First-principles data

Crystal  Case  Method  Remark  Result
one extra H2O molecule (intact or dissociated into two OH groups) in amorphous In-Ga-Zn-O (In:Ga:Zn = 1:1:4)  Fermi level at the conduction band minimum, against water vapour  HSE06  a learned potential made the glass; not checked against measurements, and a related check on crystals missed; without dispersion  standard deviation over sites beside voids of the formation energy (charge 0, as two hydroxyls) 0.20 eV; standard deviation over sites beside voids of the formation energy (charge 0, as a whole molecule) 0.62 eV
interstitial H2O (molecular or as 2 OH) in amorphous InGaZnO4 quenched at 270 K/ps  Fermi level at the conduction band minimum, against water vapour  HSE06  a learned potential made the glass; not checked against measurements, and a related check on crystals missed; without dispersion  standard deviation over sites beside voids of the formation energy (charge 0, as two hydroxyls) 0.28 eV; standard deviation over sites beside voids of the formation energy (charge 0, as a whole molecule) 0.24 eV
one extra H2O molecule (intact or dissociated into two OH groups) in amorphous In-Ga-Zn-O (In:Ga:Zn = 1:3:6)  Fermi level at the conduction band minimum, against water vapour  r2SCAN  a learned potential made the glass; not checked against measurements, and a related check on crystals missed; without dispersion  standard deviation over sites beside voids of the formation energy (charge 0, as two hydroxyls) 0.43 eV; standard deviation over sites beside voids of the formation energy (charge 0, as a whole molecule) 0.20 eV
interstitial O2 molecule in amorphous In-Ga-Zn oxide (In:Ga:Zn = 2:1:1)  EF = EC, O2 gas reference  DD-PBE0  a learned potential made the glass; not checked against measurements, and a related check on crystals missed; without dispersion  standard deviation among sites neighboring voids of the formation energy of the defect with charge 0 0.55 eV; standard deviation among sites neighboring voids of the formation energy of the defect with charge -1 0.31 eV; standard deviation among sites neighboring voids of the formation energy of the defect with charge -2 0.32 eV
interstitial N2 molecule in amorphous In-Ga-Zn oxide (In:Ga:Zn = 10:1:1)  EF = EC, N2 gas reference  DD-PBE0  a learned potential made the glass; not checked against measurements; without dispersion  standard deviation among sites neighboring voids of the formation energy of the defect with charge 0 0.46 eV